Compound & Case & Theory & Remark & Result \\
\hline
trisilylamine adsorbed on α-cristobalite SiO2(101) with 4.9 F per nm² & coverage 0.61 per nm², intact & r²SCAN+rVV10 & - & net Bader charge on the adsorbate 0.04 e; vacuum level shift on adsorption -0.08 eV \\
Si3H8 adsorbed on Co/Si-terminated CoSi(100) precovered with 1.9 (EtCp) per nm² & 1.56 nm² cell & rev-vdW-DF2 & it may split as it lands & net Bader charge on the adsorbate -0.11 e; work function change on adsorption 0.14 eV; highest harmonic wavenumber of the adsorbate 2183 cm-1 \\